Simulation summary

transition-state theory on HSE06-D3(BJ)//r2SCAN+rVV10 with a CCSD(T) cluster correction run on (10-10) α-quartz SiO2 bearing 7.6 vicinal OH groups per nm², etch step (*O)3Si(OH) + HF(g) + H2O(g) → (*O)2SiF(OH) + *OH + H2O(g) (HF breaking the Si-O back bond, with H2O as the proton's relay), 1.31 nm² cell (remark: r2SCAN+rVV10 missed its lab check on barriers; a higher saddle may lie on the way) finished: log₁₀[k(25 °C)/s⁻¹] for reaction from the adsorbed complex = -23.6, log₁₀[k(250 °C)/s⁻¹] for reaction from the adsorbed complex = -8.2, log₁₀[k(600 °C)/s⁻¹] for reaction from the adsorbed complex = -0.1
transition-state theory on ωB97M-V//r2SCAN+rVV10 run on monoclinic HfO2(-111) with hydroxyl coverages of 2.3 OH/nm² (terminal) and 2.3 OH/nm² (bridging), reaction Fe(CO)5 → Fe(CO)4* + CO (neutral ligand's displacement), 1.31 nm² cell (remark: not checked against measurements; its electronic state is in doubt) finished: common logarithm of the barrier-crossing frequency per free site, in s⁻¹, from the gas at 1 Torr and 100 °C = -8.1, common logarithm of the barrier-crossing frequency per free site, in s⁻¹, from the gas at 1 Torr and 200 °C = -6.4, common logarithm of the barrier-crossing frequency per free site, in s⁻¹, from the gas at 1 Torr and 300 °C = -5.2, common logarithm of the barrier-crossing frequency per free site, in s⁻¹, from the gas at 1 Torr and 400 °C = -4.3, lg(k/s⁻¹), adsorbed state → TS, at 100 °C = -7.1, lg(k/s⁻¹), adsorbed state → TS, at 200 °C = -2.9
harmonic transition-state theory on RPBE//rev-vdW-DF2 run on the reaction CHC(O)CC(O)O* → CHC(O)CCO* + O* on Ir(100) finished: log10(k1/s⁻¹), forward step, T = 200 °C = 6.9, log10(k1/s⁻¹), forward step, T = 300 °C = 8.0, log10(k1/s⁻¹), forward step, T = 400 °C = 8.7, log10 of the reverse rate coefficient in s⁻¹ per surface site at 300 °C, for unit coverages of the reacting species = 9.8
binary-encounter-Bethe (BEB) theory on Hartree-Fock orbitals with an ωB97M-V threshold run on gaseous Mn(OH)(hfac), name: (hexafluoroacetylacetonato)(hydroxo)manganese (remark: not checked against measurements) finished: maximum total EI cross section = 19.2 Å², electron kinetic energy at the ionisation cross-section peak (E_peak) = 113 eV
HSE06-D3(BJ)//r2SCAN+rVV10 run on Al2O3(0001) (α phase) with a hydroxylated surface of 5.1 terminal and 5.1 bridging OH per square nanometre, etch step *Al + *OH + HI(g) → *Al-I + H2O(g) (HI turning OH into H2O), 1.37 nm² cell finished: theoretical band gap of the thin slab before the reaction step, including surface states = 6.73 eV, slab valence band maximum (VBM) including surface states, relative to vacuum, before reaction = -8.36 eV, lowest unoccupied orbital energy of the initial slab on the absolute vacuum scale = -1.63 eV, theoretical E_LUMO − E_HOMO of the reacted thin slab (surface states counted, any gas product removed) = 5.61 eV, highest occupied energy level of the slab relative to vacuum after the reaction step and removal of any gaseous product = -7.44 eV, lowest unoccupied eigenvalue of the reacted slab, referenced to the vacuum level, with no gas-phase products present = -1.83 eV
ωB97M-V/SMD//B3LYP-D4 run on the aqueous cleavage of the Ge-N bond of GeF3-NH2 (a cluster model of the oxidised surface of a nitride of Ge) by water, 3 further explicit waters, in pure water, associative path (remark: this method missed its lab check) finished: largest free energy barrier at 25 °C measured from the reactants or any preceding minimum = 79.6 kJ mol⁻¹, log10 k (Eyring, per bond, k in s⁻¹, 25 °C, pure water) = -1.2
HSE06 on r2SCAN geometries run on Ga2O3 in the amorphous phase, O atom (neighbours Ga at 1.89 Å (which has 3 O), Ga at 1.91 Å (4 O), Ga at 1.92 Å (4 O); 3.58 Å from the defect) at an O vacancy holding one H (charge 0; as H on metal; the missing O was bonded to 4 Ga; nearest metals Ga at 1.7 Å, Ga at 2.2 Å, Ga at 2.2 Å, Ga at 2.3 Å and Ga at 3.4 Å) (remark: a learned potential made the glass; this form is never the stable one in HSE06) finished: integrated s spin density within the atom's PAW sphere = 0.011 electrons, np↑ − np↓ within the atomic PAW sphere = 0.054 electrons
HSE06 run on aluminium nitride, Ge-Hf pair (Ge(Al)–Hf(Al)), charge -1, spin 1/2, about Cs symmetry, nucleus: Ge with 3 N at 1.99 to 2.00 Å and 1 Hf at 2.59 Å, part of the defect, 2.59 Å from the atom with the most spin finished: CQ(⁷³Ge) = 62.9 MHz, asymmetry parameter η = 0.43, atomic spin population (Voronoi partitioning) = 0.169 electrons, PAW-sphere s spin population of the atom = -0.019 electrons, Np↑ − Np↓ in the atom's PAW sphere = 0.041 electrons, d-orbital spin population in the atom's PAW sphere = 0.021 electrons
optB88-vdW//rev-vdW-DF2 run on surface reaction MoNBr2(ads) + H(ads) → MoNBr(ads) + HBr(ads) on Mo/N-terminated β-Mo2N(001) (remark: this method puts whole depositions too far uphill) finished: energy change of the surface reaction, each species adsorbed on its own = 1.71 eV
HSE06 run on sinoite (disilicon dinitride oxide), substitutional Mn impurity at the Si site (Mn(Si)), charge +1, spin 1, about C1 symmetry, nucleus: Mn with 1 O at 1.68 Å and 3 N at 1.75 to 1.76 Å, part of the defect and with the most spin (remark: not checked against measurements) finished: e²Qq/h (⁵⁵Mn) = 16.5 MHz, asymmetry parameter η = 0.40
r²SCAN run on amorphous 2:2:1 indium-gallium-zinc oxide, Zn atom (bonded to 4 O; 2.98 Å from the defect) at interstitial H (charge +1; as a hydroxyl; nearest metals In at 2.7 Å, Zn at 2.9 Å, In at 3.0 Å, Zn at 3.0 Å and In at 3.0 Å) (remark: not checked against measurements; a learned potential made the glass; includes a lasting rearrangement of the glass; without the cell's charged background, about 0.2 eV higher per unit of positive charge; with the core hole its sign may differ) finished: Zn 1s BE shift (initial state only) vs. mean Zn BE of the defect-free film = 0.20 eV, Zn 1s binding energy shift in the initial-state approximation, relative to the same atom without the defect = -0.01 eV
optB88-vdW on rev-vdW-DF2 geometries run on bare NiAl(110), ordered monolayer of the phosphonic acid C12H27O3P (R-PO(OH)2 → RPO3* + H2, R = dodecyl), 4.33 molecules per nm², 1 per cell (remark: not checked against measurements; noisy by about 0.05 eV) finished: WF of the uncoated surface = 4.92 eV
r²SCAN run on strontium difluoride (Fm-3m, #225), fluorite-type structure, in shear on (111) along [11-2], other stresses relaxed finished: effective elastic constant of the slowest sound wave at shear strain γ = 21% = 14.9 GPa
HSE06 run on hexagonal La2O3 (P-3m1), Ge on La's site, net spin 1 μB at charge 0 and 0 μB at charge -1, in a metastable form at charge 0 (remark: one charge is never the lowest (negative U)) finished: ΔQ in the one-dimensional configuration coordinate diagram (0/-1) = 2.97 amu^½ Å, ΔR_max between charge states 0 and -1 = 0.29 Å
GGA-PBEsol run on Ag (Fm-3m), Cr on Ag's site next to a vacancy of Ag, in the lowest form on its migration path (remark: a rival form or path lies close; this method missed its lab check) finished: lowest eigenvalue of the elastic dipole tensor (positive for lattice expansion) = -4.8 eV, median of the three elastic dipole tensor eigenvalues (positive when the crystal tends to expand) = -4.7 eV, P1 (elastic dipole principal values ordered P1 ≥ P2 ≥ P3, positive for dilatation of the crystal) = -4.7 eV
LDA run on Sc-doped zinc-blende Zn0.67Mg0.33O (12.5% of cation sites) with 6.25% compensating cation vacancies, stress-free, one quasi-random Zn23Mg16Sc6O48 cell (remark: not checked against measurements) finished: a lattice parameter = 4.517 Å
GGA-PBEsol run on CuAl (C2/m), randomly placed N atoms on Cu sites, 6.0 per 100 lattice sites, or 12% of the Cu sites (remark: the lattice partly rebuilt itself on relaxing) finished: typical spacing from one nitrogen atom to the closest other nitrogen atom = 3.54 Å, typical nearest-neighbor distance from N to Cu = 2.70 Å, typical nearest-neighbor distance from N to Al = 1.88 Å, typical spacing from one copper atom to the closest other copper atom = 2.50 Å, typical nearest-neighbor distance from Cu to Al = 2.45 Å, typical spacing from one aluminum atom to the closest other aluminum atom = 2.79 Å
PBEsol on HSE06 geometries run on gallium mononitride, Be-Mn pair (Be(Ga)–Mn(Ga)), charge +1, spin 1, about Cs symmetry, nucleus: N with 1 Mn at 1.83 Å and 3 Ga at 2.02 to 2.04 Å, 1.83 Å from the atom with the most spin, mean of 2 alike finished: a_iso(¹⁴N) = -1.45 MHz, ¹⁴N dipolar HFCC A_dip (A∥ = A_iso + 2A_dip) = -1.19 MHz, ¹⁴N quadrupole coupling constant e²qQ/h = 0.68 MHz, atomic spin population (Voronoi partitioning) = 0.013 electrons
r2SCAN on HSE06 geometries run on HfZrO4 (Pc), Co on Hf's site, polar orthorhombic phase, Hf and Zr in alternate (001) planes, charge +1, spin 1, about C1 symmetry, nucleus: O with 1 Co at 1.88 Å, 1 Hf at 2.14 Å and 2 Zr at 2.15 to 2.30 Å, 1.88 Å from the atom with the most spin (remark: a lower, rearranged state exists; the ground state is unsure) finished: ¹⁷O quadrupole coupling constant = -5.09 MHz, atomic spin population (Voronoi partitioning) = -0.033 electrons
r2SCAN+rVV10 run on O-doped wurtzite AlN with O on 6.25% of anion sites and charge-compensating vacancies on 2.08% of cation sites, (0001) film at +2% biaxial strain, Al47N45O3 cell, uniform polarization reversal through the layered hexagonal structure (remark: not checked against measurements) finished: polarization reversal barrier = 260.4 meV per formula unit, ΔE between final and initial polarization states, E_final − E_initial, with dopants kept on their original sites = 0.0 meV per formula unit
r2SCAN+rVV10 run on amorphous sp²-BN, reaction B-N + HBr → B-Br + H-N of one molecule with one B-N bond, at one 1.45 Å bond picked for a low transition state, with the attacked B bonded to 3 N, and the leaving N to 3 B at angles of 112° and 115° to the bond (remark: the glass is a bond-switching model; the molecule splits at another bond first; the attacked bond doesn't fully break) finished: zero-point energy correction to the reaction energy (relative to the free gas and the empty glass) = 0.18 eV
rev-vdW-DF2 run on bond scission in adsorbed CH3CCH2 yielding CH3CCH* + H* on the Si/Ti-terminated (131) plane of the C54 polymorph of TiSi2 (Miller indices for a < b < c) finished: C-H bond length in the transition state (breaking bond) = 1.43 Å, rigid-slab imaginary frequency at the first-order saddle point, given as a positive number = 775 cm⁻¹, net Bader charge of the adsorbate at the transition state = -1.73 e, zero-point energy correction to the forward activation energy = -0.10 eV
DD-PBE0 on HSE06 geometries run on HfSiO4 (I41/amd), Fe on Hf's site, charge -1, spin 5/2, about D2d symmetry, nucleus: Fe with 8 O at 2.07 to 2.32 Å, part of the defect and with the most spin finished: atomic spin population (Voronoi partitioning) = 4.390 electrons
ωB97M-V/C-PCM//B3LYP-D4 run on aqueous etch step in which H2O cleaves the Ge-Ge bond of GeH2(OH)-GeH3 (cluster model of Ge) with assistance from H3PO4, 3 further explicit waters, etchant at 1 mol/L, direct path with no adduct (remark: this method missed its lab check) finished: G_rel of the reactant complex (RC) at 25 °C, with the infinitely separated reactants set to zero = 19.8 kJ mol⁻¹, relative Gibbs free energy of transition state 1 at 25 °C (Ge–O bond making, Ge–Ge bond breaking and H transfer, separated reactants = 0) = 164.5 kJ mol⁻¹, G(intermediate) − G(separated reactants) at 25 °C (bond broken, new group on the center) = 150.2 kJ mol⁻¹, TS2 free energy referenced to the free reactants (H-transfer step, T = 25 °C) = 152.0 kJ mol⁻¹, Gibbs free energy of the product complex relative to the separated reactants at 25 °C = 17.4 kJ mol⁻¹
ωB97M-V/SMD//B3LYP-D4 run on Si-O scission by HF2⁻(aq) in Si(OH)3-OAl(OH)2(H2O) (Al silicate cluster), 3 further explicit waters, etchant at 1 mol/L, associative path (remark: this method missed its lab check; includes the metal's uptake of water; the metal may hold too few waters; forms with a further bridge, which can be much lower, were left out) finished: G_rel of the reactant complex (RC) at 25 °C, with the infinitely separated reactants set to zero = -24.8 kJ mol⁻¹, ΔG‡(TS1) vs. separated reactants (Si–F formation, 25 °C) = 19.5 kJ mol⁻¹, G_rel of the 1st intermediate (adduct, T = 25 °C, referenced to separated reactants) = 17.5 kJ mol⁻¹
PBEsol on HSE06 geometries run on cubic diamond (carbon), B-Mg pair (B(C)–Mg(C)), charge 0, spin 1/2, about Cs symmetry, nucleus: C with 4 C at 1.48 to 1.55 Å, 1.48 Å from the atom with the most spin finished: isotropic ¹³C hyperfine coupling constant = -10.5 MHz, b(¹³C) (where A∥ = a + 2b) = 1.45 MHz, atomic spin population (Voronoi partitioning) = 0.006 electrons
LAK on r2SCAN geometries run on amorphous InGaO_x (In/Ga = 1/2), O atom (bonded to 1 In and 2 Ga; 3.17 Å from the defect) at an O vacancy (charge 0; the missing O was bonded to 3 Ga; nearest metals Ga at 1.5 Å, In at 2.2 Å, Ga at 2.8 Å, Ga at 2.9 Å and Ga at 3.4 Å) (remark: such values missed their lab check; a learned potential made the glass) finished: nuclear quadrupole coupling constant C_Q of ¹⁷O = 4.01 MHz
ωB97X-D3(BJ) run on the gas-phase oxidative addition RhH(CO)3 + CH3OH → RhH2(CH3O)(CO)3 finished: net atomic charge of Rh in the product from Hirshfeld population analysis = 0.30 e
r2SCAN on HSE06 geometries run on 4H-carborundum (P6_3mc, #186), Cl-Ti pair (Cl(C)–Ti(Si)), 4H polytype, charge +1, spin 1, on the quasi-cubic site of C and the quasi-cubic site of Si, about Cs symmetry, nucleus: Si with 4 C at 1.87 to 1.90 Å, 4.8 Å from the atom with the most spin, mean of 2 alike (remark: the ground state is unsure; the isotropic part lacks core polarization) finished: Si-29 contact hyperfine constant = -16.1 MHz, ²⁹Si anisotropic hyperfine parameter b (with A∥ = a + 2b) = -0.85 MHz
HSE06 (partly with r2SCAN force constants) + T-matrix run on zinc monoxide, substitutional C impurity at the O site (C(O)), charge +3, 1 unpaired electron, C relaxed off the site, like an interstitial beside a vacancy (remark: not checked against measurements; the defect's scattering is probably a little low; a charged defect's resonance can depend on the cell's size; leaves out scattering by the defect's spin or reorientation; rough, as an atom is too loosely held to be harmonic) finished: first (lowest) phonon-scattering resonance frequency, from phase shifts, whether sharp or broad = 0.62 THz
DD-PBE0 on HSE06 geometries run on rutile tin(IV) oxide (P4_2/mnm, #136), Ga-Sb pair (Ga(Sn)–Sb(Sn)), charge +1, spin 1/2, about Cs symmetry, nucleus: O with 1 Ga at 1.99 Å and 2 Sn at 2.07 Å, 2.8 Å from the atom with the most spin, mean of 2 alike finished: ¹⁷O A_iso = -3.30 MHz, anisotropic part b of the ¹⁷O hyperfine interaction (A∥ = a_iso + 2b) = -4.76 MHz, ¹⁷O quadrupole coupling constant = 6.61 MHz, atomic spin population (Voronoi partitioning) = 0.025 electrons
GGA-PBEsol run on titanium(III) nitride (Fm-3m, #225), open step (edge ∥ [11-2]) on the (111) surface (N termination), unreconstructed, one layer high, from the vicinal (7 11 9) surface with terraces 13.4 Å wide, second lowest-energy edge termination in PBEsol at midway chemical potentials, whose least coordinated atom is N with 2 neighbours, stoichiometric (remark: may include a rearrangement that the flat terrace's cell can't make) finished: step relaxation energy per period (unrelaxed minus relaxed) = -824 meV